| Formula | System | Functional | Remark | Oxygen-17 quadrupolar coupling C_Q [MHz] |
|---|---|---|---|---|
| non-crystalline InGaZnO4 | O atom (bonded to 2 In, 1 Ga and 1 Zn; 3.62 Å from the defect) at interstitial H (charge -1; as a hydroxyl; nearest metals Zn at 2.2 Å, Zn at 2.4 Å, In at 2.8 Å, Ga at 2.9 Å and Zn at 3.1 Å) | LAK on r2SCAN geometries | such values missed their lab check; a learned potential made the glass; metals trap two of the electrons, and in HSE06 such forms are almost never as stable as charge +1; includes a lasting rearrangement of the glass | -2.65 |